We ran r2SCAN+rVV10 with HSE06 band edges on a NiGe (001) (Pnma)/CoAsS (010) (Pca2$_1$) stack (remark: this method failed a lab check: a barrier's change between two metals on one substrate) and found that its n-type Schottky barrier is 0.754 eV and its p-type Schottky barrier is 1.03 eV. When R-3m PtCoO2(0001) on Pca21 HfO2(210) is calculated with r2SCAN+rVV10 with HSE06 band edges (remark: this method failed a lab check: a barrier's change between two metals on one substrate), the n-type Schottky barrier is 2.53 eV and the p-type Schottky barrier is 3.51 eV. When a Ti$_3$AlC$_2$ (0001) (P6$_3$/mmc)/MoS$_2$ (0001) (R3m) stack is calculated with r2SCAN+rVV10 with HSE06 band edges (remark: this method failed a lab check: a barrier's change between two metals on one substrate), the n-type Schottky barrier is 0.481 eV and the p-type Schottky barrier is 0.930 eV. We ran r2SCAN+rVV10 with HSE06 band edges on a FeCo (110) (Pm$\bar{3}$m)/RbLuS$_2$ (0001) (R$\bar{3}$m) stack, coincidence cell 2 (remark: this method failed a lab check: a barrier's change between two metals on one substrate) and found that its n-type Schottky barrier is 3.02 eV and its p-type Schottky barrier is 0.214 eV. When a Cd (0001) (P6$_3$/mmc)/CeO$_2$ (111) (Fm$\bar{3}$m) stack is calculated with r2SCAN+rVV10 with HSE06 band edges (remark: this method failed a lab check: a barrier's change between two metals on one substrate), the n-type Schottky barrier is 0.727 eV and the p-type Schottky barrier is 2.75 eV. When a V$_2$AlC (0001) (P6$_3$/mmc)/BaSnO$_3$ (100) (Pm$\bar{3}$m) stack is calculated with r2SCAN+rVV10 with HSE06 band edges (remark: this method failed a lab check: a barrier's change between two metals on one substrate), the n-type Schottky barrier is -0.884 eV and the p-type Schottky barrier is 3.47 eV. We ran r2SCAN+rVV10 with HSE06 band edges on single-layer Sb$_2$Te$_3$/Ir (111) (remark: this method failed a lab check: a barrier's change between two contacts, against spectra) and found that its n-type Schottky barrier is -0.157 eV and its p-type Schottky barrier is 0.891 eV. We ran r2SCAN+rVV10 with HSE06 band edges on Fm-3m ZrN(100) on Fm-3m CaO(100) (remark: this method failed a lab check: a barrier's change between two metals on one substrate) and found that its n-type Schottky barrier is 0.653 eV and its p-type Schottky barrier is 4.66 eV. When P-6m2 MoP(10-10) on Fd-3m C(100) is calculated with r2SCAN+rVV10 with HSE06 band edges (remark: this method failed a lab check: a barrier's change between two metals on one substrate), the n-type Schottky barrier is 4.00 eV and the p-type Schottky barrier is 1.30 eV. We ran r2SCAN with hybrid band edges on an Al$_{0.9}$Ge$_{0.1}$O$_{1.55}$/GaN gate stack (remark: a learned potential made the glass; this method failed a lab check: barrier for electrons) and found that its conduction band discontinuity (barrier for electrons) is 2.62 eV. We ran r2SCAN+rVV10 with HSE06 band edges on a ZrN (100) (Fm$\bar{3}$m)/CaTe (100) (Fm$\bar{3}$m) stack (remark: this method failed a lab check: a barrier's change between two metals on one substrate) and found that its n-type Schottky barrier is 0.0409 eV and its p-type Schottky barrier is 1.98 eV. When Sm on CdS(0001) is calculated with r2SCAN with HSE06 band edges (remark: this method failed a lab check: a barrier's change between two contacts on one III–V crystal; this method failed a lab check: a barrier's change between two nitrides or other such compounds on Si or Ge; 4f levels left out), the n-type Schottky barrier is -0.168 eV and the p-type Schottky barrier is 2.33 eV. We ran r2SCAN with HSE06 band edges on HfSi in contact with Ge (100) and found that its n-type Schottky barrier is 0.541 eV and its p-type Schottky barrier is 0.111 eV. We ran r2SCAN+rVV10 with HSE06 band edges on P-3m1 Ta2C(0001) on P2/c YTaO4(001) (remark: this method failed a lab check: a barrier's change between two metals on one substrate) and found that its n-type Schottky barrier is 0.997 eV and its p-type Schottky barrier is 4.64 eV. When a CoSi (110) (P2$_1$3)/AgInS$_2$ (101) (I$\bar{4}$2d) stack is calculated with r2SCAN+rVV10 with HSE06 band edges (remark: this method failed a lab check: a barrier's change between two metals on one substrate), the n-type Schottky barrier is 0.203 eV and the p-type Schottky barrier is 1.25 eV. When a Cu (110) (Fm$\bar{3}$m)/YF$_3$ (010) (Pnma) stack is calculated with r2SCAN+rVV10 with HSE06 band edges (remark: this method failed a lab check: a barrier's change between two metals on one substrate), the n-type Schottky barrier is 3.11 eV and the p-type Schottky barrier is 7.21 eV. When CoSi$_2$ in contact with AlP (001) is calculated with r2SCAN with HSE06 band edges (remark: this method failed a lab check: a barrier's change between two contacts on one III–V crystal; this method failed a lab check: a barrier's change between two nitrides or other such compounds on Si or Ge), the n-type Schottky barrier is 0.930 eV and the p-type Schottky barrier is 1.33 eV. When a LiGa (110) (Fd$\bar{3}$m)/Na$_2$Te (111) (Fm$\bar{3}$m) stack, coincidence cell 2 is calculated with r2SCAN+rVV10 with HSE06 band edges (remark: this method failed a lab check: a barrier's change between two metals on one substrate), the n-type Schottky barrier is 1.02 eV and the p-type Schottky barrier is 1.70 eV. We ran r2SCAN+rVV10 with HSE06 band edges on a ScSe (100) (Fm$\bar{3}$m)/Sr$_2$In$_2$O$_5$ (100) (Ima2) stack (remark: this method failed a lab check: a barrier's change between two metals on one substrate) and found that its n-type Schottky barrier is 0.0794 eV and its p-type Schottky barrier is 2.22 eV. When a CoSi (100) (P2$_1$3)/BaCl$_2$ (100) (Pnma) stack is calculated with r2SCAN+rVV10 with HSE06 band edges (remark: this method failed a lab check: a barrier's change between two metals on one substrate), the n-type Schottky barrier is 2.33 eV and the p-type Schottky barrier is 3.92 eV. We ran r2SCAN+rVV10 with HSE06 band edges on a FePt (100) (P4/mmm)/HfO$_2$ (001) (P4$_2$/nmc) stack (remark: this method failed a lab check: a barrier's change between two metals on one substrate) and found that its n-type Schottky barrier is 1.61 eV and its p-type Schottky barrier is 4.70 eV. When a CuTe (001) (Pmmn)/GaN (10$\bar{1}$0) (P6$_3$mc) stack is calculated with r2SCAN+rVV10 with HSE06 band edges (remark: this method failed a lab check: a barrier's change between two metals on one substrate), the n-type Schottky barrier is 1.91 eV and the p-type Schottky barrier is 1.29 eV. When a Cu$_3$Al (001) (Pmmn)/NaYS$_2$ (0001) (R$\bar{3}$m) stack is calculated with r2SCAN+rVV10 with HSE06 band edges (remark: this method failed a lab check: a barrier's change between two metals on one substrate), the n-type Schottky barrier is 2.62 eV and the p-type Schottky barrier is 0.558 eV. We ran r2SCAN+rVV10 with HSE06 band edges on a Ti$_3$AlN (111) (Pm$\bar{3}$m)/MgTiO$_3$ (0001) (R$\bar{3}$) stack (remark: this method failed a lab check: a barrier's change between two metals on one substrate) and found that its n-type Schottky barrier is 0.558 eV and its p-type Schottky barrier is 4.71 eV. When an Au (111) (Fm$\bar{3}$m)/AlF$_3$ (0001) (R$\bar{3}$c) stack, coincidence cell 4 is calculated with r2SCAN+rVV10 with HSE06 band edges (remark: this method failed a lab check: a barrier's change between two metals on one substrate), the n-type Schottky barrier is 1.55 eV and the p-type Schottky barrier is 9.19 eV. When Nb in contact with ZnSe (001) is calculated with r2SCAN with HSE06 band edges (remark: this method failed a lab check: a barrier's change between two contacts on one III–V crystal; this method failed a lab check: a barrier's change between two nitrides or other such compounds on Si or Ge), the n-type Schottky barrier is 1.04 eV and the p-type Schottky barrier is 1.25 eV. We ran r2SCAN+rVV10 with HSE06 band edges on a PrCd (110) (Pm$\bar{3}$m)/KNdTe$_2$ (10$\bar{1}$4) (R$\bar{3}$m) stack (remark: this method failed a lab check: a barrier's change between two metals on one substrate; 4f levels left out) and found that its n-type Schottky barrier is 0.203 eV and its p-type Schottky barrier is 1.39 eV. We ran r2SCAN+rVV10 with HSE06 band edges on a TiN (100) (Fm$\bar{3}$m)/Zn$_2$SnO$_4$ (001) (Imma) [spinel (100)] stack (remark: this method failed a lab check: a barrier's change between two metals on one substrate) and found that its n-type Schottky barrier is -0.187 eV and its p-type Schottky barrier is 3.00 eV. When Zr on ZnSe(001) is calculated with r2SCAN with HSE06 band edges (remark: this method failed a lab check: a barrier's change between two contacts on one III–V crystal; this method failed a lab check: a barrier's change between two nitrides or other such compounds on Si or Ge), the n-type Schottky barrier is 1.22 eV and the p-type Schottky barrier is 1.07 eV. When a film of Cr (110) on Hf-terminated SrHfO$_3$ (101) is calculated with r2SCAN+rVV10 with HSE06 band edges, the n-type Schottky barrier is 2.25 eV. When Pm-3m NiAl(110) on Fd-3m Ge(110) is calculated with r2SCAN+rVV10 with HSE06 band edges (remark: this method failed a lab check: a barrier's change between two metals on one substrate), the n-type Schottky barrier is 0.485 eV and the p-type Schottky barrier is 0.186 eV. When a PtSn$_2$ (111) (Fm$\bar{3}$m)/GaAs (110) (F$\bar{4}$3m) stack, coincidence cell 3 is calculated with r2SCAN+rVV10 with HSE06 band edges (remark: this method failed a lab check: a barrier's change between two metals on one substrate), the n-type Schottky barrier is 0.911 eV and the p-type Schottky barrier is 0.395 eV.